Formula & Case & Theory & Remark & Result \\
\hline
CH2CO* dissociation to CH2C* + O* at the (111) surface of molybdenum & - & r²SCAN+rVV10//rev-vdW-DF2 & not checked against measurements & energy of reaction with all species adsorbed separately -1.19 eV \\
2H-WS2 & P_i & r²SCAN+rVV10 with HSE06 band edges + a hydrogenic model with r²SCAN's band mass & a lower state may be missing & trap level E_t − E_v (−1/0) 0.09 eV; trap depth E_c − E_t (−1/0) 1.49 eV \\